Computed values

crystal  space group  system  functional  longitudinal (P-wave) modulus fed into AMSET [GPa]
O3PbSi  R-3  -  strained cells' stresses (r2SCAN+rVV10)  102
GeMg2O4  Fd-3m  -  strained cells' stresses (r2SCAN+rVV10)  327
CaHfN2  R-3m  -  strained cells' stresses (r2SCAN)  370
BaLu2O4  Pnma  -  strained cells' stresses (r2SCAN)  230
Ga4GeSb2Se  I-42m  -  strained cells' stresses (r2SCAN)  101
gahnite (Al2O4Zn)  -  -  strained cells' stresses (r2SCAN)  359
AgAlCd2Te4  I-42m  temperature: 300, bands: hse06, carriers: electrons, doping: 19  strained cells' stresses (r2SCAN)  64
CdCuGaS3  Cc  temperature: 600, bands: hse06, carriers: holes, doping: 19  strained cells' stresses (r2SCAN+rVV10)  114